When an O vacancy with added NH near the interface of amorphous HfO2 on amorphous In2O3 (0.6 Å into the amorphous In2O3 from interface 1) is calculated with TASK (remark: one site in one model; shallow levels aren't counted; the passivant doesn't stay bonded at the defect; includes a wider rearrangement of the stack), the equilibrium trap charge state with EF at Ev of a-In2O3 is 4 e and the defect charge state with the Fermi level at the conduction band edge of amorphous In2O3 is 0.00 e.